Calculations on gaseous InMe3(C2H4) (name: (ethylene)trimethylindium) with binary-encounter-Bethe (BEB) theory on G0W0 levels//ωB97X-D3(BJ) (remark: not checked against measurements) yield a total electron impact ionisation cross-section at 70 eV of 20.5 Å², a total electron impact ionisation cross-section at 100 eV of 19.8 Å², a total electron impact ionisation cross-section at 200 eV of 15.7 Å², a total electron impact ionisation cross-section at 500 eV of 9.29 Å² and a total electron impact ionisation cross-section at 1000 eV of 5.66 Å². Calculations on gaseous GeMe(NH2) (name: amido(methyl)germanium) with binary-encounter-Bethe (BEB) theory on G0W0 levels//ωB97X-D3(BJ) (remark: not checked against measurements) yield a total electron impact ionisation cross-section at 70 eV of 10.1 Å², a total electron impact ionisation cross-section at 100 eV of 9.58 Å², a total electron impact ionisation cross-section at 200 eV of 7.31 Å², a total electron impact ionisation cross-section at 500 eV of 4.16 Å² and a total electron impact ionisation cross-section at 1000 eV of 2.49 Å². With binary-encounter-Bethe (BEB) theory on G0W0 levels//ωB97X-D3(BJ), we obtain for gaseous SbH2(OiPr) (name: dihydrido(isopropoxo)antimony) (remark: not checked against measurements) a total electron impact ionisation cross-section at 70 eV of 16.0 Å², a total electron impact ionisation cross-section at 100 eV of 15.3 Å², a total electron impact ionisation cross-section at 200 eV of 12.0 Å², a total electron impact ionisation cross-section at 500 eV of 6.93 Å² and a total electron impact ionisation cross-section at 1000 eV of 4.18 Å². With binary-encounter-Bethe (BEB) theory on G0W0 levels//ωB97X-D3(BJ), we obtain for gaseous GeMe3(OiPr) (name: isopropoxytrimethylgermane) (remark: not checked against measurements) a total electron impact ionisation cross-section at 70 eV of 23.8 Å², a total electron impact ionisation cross-section at 100 eV of 23.1 Å², a total electron impact ionisation cross-section at 200 eV of 18.2 Å², a total electron impact ionisation cross-section at 500 eV of 10.6 Å² and a total electron impact ionisation cross-section at 1000 eV of 6.38 Å². With binary-encounter-Bethe (BEB) theory on G0W0 levels//ωB97X-D3(BJ), we obtain for gaseous NOI (name: iodooxonitrogen) (remark: not checked against measurements) a total electron impact ionisation cross-section at 70 eV of 8.58 Å², a total electron impact ionisation cross-section at 100 eV of 8.17 Å², a total electron impact ionisation cross-section at 200 eV of 6.33 Å², a total electron impact ionisation cross-section at 500 eV of 3.67 Å² and a total electron impact ionisation cross-section at 1000 eV of 2.22 Å². Calculations on gaseous Si(CH2Ph)F3 (name: (benzyl)trifluorosilane) with binary-encounter-Bethe (BEB) theory on G0W0 levels//ωB97X-D3(BJ) (remark: not checked against measurements) yield a total electron impact ionisation cross-section at 70 eV of 21.3 Å², a total electron impact ionisation cross-section at 100 eV of 21.2 Å², a total electron impact ionisation cross-section at 200 eV of 17.6 Å², a total electron impact ionisation cross-section at 500 eV of 10.7 Å² and a total electron impact ionisation cross-section at 1000 eV of 6.57 Å². Calculations on gaseous NbFCl (name: chlorofluoroniobium) with binary-encounter-Bethe (BEB) theory on G0W0 levels//ωB97X-D3(BJ) (remark: not checked against measurements) yield a total electron impact ionisation cross-section at 70 eV of 9.88 Å², a total electron impact ionisation cross-section at 100 eV of 9.64 Å², a total electron impact ionisation cross-section at 200 eV of 7.75 Å², a total electron impact ionisation cross-section at 500 eV of 4.63 Å² and a total electron impact ionisation cross-section at 1000 eV of 2.83 Å². With binary-encounter-Bethe (BEB) theory on G0W0 levels//ωB97X-D3(BJ), we obtain for gaseous RhH3 (name: rhodium trihydride) (remark: not checked against measurements) a total electron impact ionisation cross-section at 70 eV of 8.48 Å², a total electron impact ionisation cross-section at 100 eV of 8.21 Å², a total electron impact ionisation cross-section at 200 eV of 6.59 Å², a total electron impact ionisation cross-section at 500 eV of 3.94 Å² and a total electron impact ionisation cross-section at 1000 eV of 2.41 Å².